Q: What does r²SCAN give for a neutral Mg vacancy (site 2 of 2) in Mg2CdHgTe4 (I-4) (32-atom cell)?
A: The average nearest-neighbor outward relaxation at the defect site is -0.179 Å and the maximum atomic displacement in the host lattice is 0.183 Å.

Task: estimate the r²SCAN result for a neutral Ag antisite on the Cu site in CuAg2FeO4 (P2/m) (32-atom host supercell) (remark: doubtful).
Answer: average nearest-neighbor outward relaxation at the defect site 0.138 Å and maximum atomic displacement in the host lattice 0.138 Å

Q: What does r²SCAN give for a neutral Sr vacancy (site 1 of 2) in Fe2TiSr3O9 (P-3m1) (45-atom host supercell)?
A: The average nearest-neighbor outward relaxation at the defect site is 0.071 Å and the maximum atomic displacement in the host lattice is 0.125 Å.

Q: What does r²SCAN give for a neutral Sn vacancy (6-fold site) in LaIr6Sn4 (P-6m2) (33-atom cell)?
A: The average nearest-neighbor outward relaxation at the defect site is -0.108 Å and the maximum atomic displacement in the host lattice is 0.493 Å.

Q: What does r²SCAN give for a neutral Zn vacancy (site 2 of 3) in Au4Zn3In (P4/mmm) (32-atom cell)?
A: The average nearest-neighbor outward relaxation at the defect site is -0.104 Å and the maximum atomic displacement in the host lattice is 0.109 Å.

Task: estimate the GGA-PBEsol result for a neutral O vacancy (3-fold site) in U2Cs2O7 (C2/m) (33-atom host supercell).
Answer: average nearest-neighbor outward relaxation at the defect site 0.080 Å and maximum atomic displacement in the host lattice 0.225 Å

Task: estimate the r²SCAN result for a neutral As vacancy in Y6As2PS3 (P-1) (36-atom cell).
Answer: average nearest-neighbor outward relaxation at the defect site 0.044 Å and maximum atomic displacement in the host lattice 0.078 Å

Task: estimate the r²SCAN result for a neutral Te vacancy (next to 2 Sn, 1 Te and 1 Ti) in Sn3TiS4Te4 (C2/m) (36-atom host supercell).
Answer: average nearest-neighbor outward relaxation at the defect site 0.037 Å and maximum atomic displacement in the host lattice 0.515 Å

Task: estimate the GGA-PBEsol result for a neutral O vacancy (4-fold site) in Co3FeMgO8 (R-3m) (26-atom host supercell).
Answer: average nearest-neighbor outward relaxation at the defect site 0.041 Å and maximum atomic displacement in the host lattice 0.238 Å

Task: estimate the r²SCAN result for a neutral P vacancy (next to 4 Ga) in ordered Ga0.75Al0.25P (I212121) (32-atom host supercell).
Answer: average nearest-neighbor outward relaxation at the defect site -0.104 Å and maximum atomic displacement in the host lattice 0.179 Å

Task: estimate the r²SCAN result for a neutral Sc vacancy (site 2 of 2) in Al2GaSc2N5 (R3m) (40-atom host supercell).
Answer: average nearest-neighbor outward relaxation at the defect site 0.079 Å and maximum atomic displacement in the host lattice 0.088 Å

Q: What does r²SCAN give for a neutral O vacancy (site 1 of 4) in Cd3LiRbO4 (Cm) (27-atom host supercell)?
A: The average nearest-neighbor outward relaxation at the defect site is -0.112 Å and the maximum atomic displacement in the host lattice is 0.308 Å.

Task: estimate the r²SCAN result for a neutral Sb vacancy (4-fold site) in Ba2Pd4SnSb3 (P-4m2) (30-atom cell).
Answer: average nearest-neighbor outward relaxation at the defect site 0.137 Å and maximum atomic displacement in the host lattice 0.143 Å

Q: What does r²SCAN give for a neutral Pt vacancy (next to 4 Ge) in PtNbGe (P21/m) (36-atom host supercell)?
A: The average nearest-neighbor outward relaxation at the defect site is -0.252 Å and the maximum atomic displacement in the host lattice is 0.308 Å.

Task: estimate the r²SCAN result for a neutral O vacancy (next to 1 Ti and 1 Zr) in TiZr2Pb3O9 (P3m1) (30-atom host supercell).
Answer: average nearest-neighbor outward relaxation at the defect site 0.170 Å and maximum atomic displacement in the host lattice 0.439 Å

Task: estimate the r²SCAN result for a neutral Y-on-Al antisite in Y2Ga3Al3 (R-3m) (32-atom cell).
Answer: average nearest-neighbor outward relaxation at the defect site 0.105 Å and maximum atomic displacement in the host lattice 0.836 Å

Q: What does r²SCAN give for a neutral Cu antisite on the Sr site in BiCuSrS3 (Cmcm) (36-atom host supercell)?
A: The average nearest-neighbor outward relaxation at the defect site is -0.180 Å and the maximum atomic displacement in the host lattice is 0.286 Å.

Q: What does r²SCAN give for a neutral Ru antisite on the Y site in Ga5RuY (P4/mmm) (28-atom host supercell)?
A: The average nearest-neighbor outward relaxation at the defect site is -0.103 Å and the maximum atomic displacement in the host lattice is 0.109 Å.

Task: estimate the r²SCAN result for a neutral Al vacancy (next to 4 Sb) in ordered AlP0.2Sb0.8 (I-4) (40-atom host supercell).
Answer: average nearest-neighbor outward relaxation at the defect site -0.252 Å and maximum atomic displacement in the host lattice 0.266 Å

Q: What does r²SCAN give for a neutral Zr antisite on the vanadium site in VZrF6 (I4/mmm) (32-atom host supercell)?
A: The average nearest-neighbor outward relaxation at the defect site is 0.020 Å and the maximum atomic displacement in the host lattice is 0.073 Å.

Task: estimate the HSE result for a neutral O vacancy (site 2 of 2) in NaIO3 (Pnma) (40-atom host supercell).
Answer: average nearest-neighbor outward relaxation at the defect site -0.110 Å and maximum atomic displacement in the host lattice 0.284 Å

Q: What does r²SCAN give for a neutral K vacancy in KAuO2 (Cmcm) (48-atom cell)?
A: The average nearest-neighbor outward relaxation at the defect site is 0.176 Å and the maximum atomic displacement in the host lattice is 0.275 Å.

Q: What does r²SCAN give for a neutral As vacancy (site 3 of 3) in Ga6NP2As3 (C2) (36-atom host supercell)?
A: The average nearest-neighbor outward relaxation at the defect site is -0.149 Å and the maximum atomic displacement in the host lattice is 0.303 Å.

Task: estimate the r²SCAN result for a neutral Ta vacancy in TiTa2Sr3O9 (P-3m1) (30-atom host supercell).
Answer: average nearest-neighbor outward relaxation at the defect site 0.131 Å and maximum atomic displacement in the host lattice 0.372 Å

Task: estimate the r2SCAN+D3(BJ) result for a neutral Mo vacancy (next to 5 S and 1 Se) in Mo3NbS7Se (Cm) (24-atom host supercell) (remark: doubtful: the cell, or its vacuum, may be too small for this result).
Answer: average nearest-neighbor outward relaxation at the defect site 0.070 Å and maximum atomic displacement in the host lattice 0.545 Å

Task: estimate the r²SCAN result for a neutral Y vacancy (next to 3 As and 3 Bi) in Y6As2SbBi3 (P-1) (36-atom host supercell).
Answer: average nearest-neighbor outward relaxation at the defect site 0.007 Å and maximum atomic displacement in the host lattice 0.154 Å

Q: What does r²SCAN give for a neutral Cd vacancy (next to 4 Se) in Cd4Mg2S3Se3 (P3m1) (48-atom host supercell)?
A: The average nearest-neighbor outward relaxation at the defect site is -0.138 Å and the maximum atomic displacement in the host lattice is 0.140 Å.

Q: What does GGA-PBEsol give for a neutral Cr antisite on the Fe site in FeRuCrGe (R3m) (32-atom host supercell)?
A: The average nearest-neighbor outward relaxation at the defect site is -0.015 Å and the maximum atomic displacement in the host lattice is 0.053 Å.

Q: What does r2SCAN+D3(BJ) give for a neutral S vacancy (next to 1 Sn and 2 Zr) in Sn3Zr2S3Se7 (Cm) (30-atom host supercell)?
A: The average nearest-neighbor outward relaxation at the defect site is 0.348 Å and the maximum atomic displacement in the host lattice is 0.434 Å.

Q: What does r²SCAN give for a neutral Sr vacancy (7-fold site) in Sr2Ga3 (Cmcm) (50-atom cell)?
A: The average nearest-neighbor outward relaxation at the defect site is 0.068 Å and the maximum atomic displacement in the host lattice is 0.196 Å.

Q: What does r²SCAN give for a neutral Zn vacancy in Zn2AgLa (Fm-3m) (32-atom host supercell)?
A: The average nearest-neighbor outward relaxation at the defect site is -0.033 Å and the maximum atomic displacement in the host lattice is 0.156 Å.

Task: estimate the r²SCAN result for a neutral Tl vacancy (site 2 of 2) in TlAuSb (Pna21) (24-atom host supercell).
Answer: average nearest-neighbor outward relaxation at the defect site -0.079 Å and maximum atomic displacement in the host lattice 0.370 Å